Simulation summary

| crystal | space group | functional | heat of formation [eV atom⁻¹] |
|---|---|---|---|
| ZnMgCd$_2$O$_4$ | #1 | MACE-MPA-0 (machine-learned potential) | -1.64 |
| LaB$_7$C | #187 | WC | 0.43 |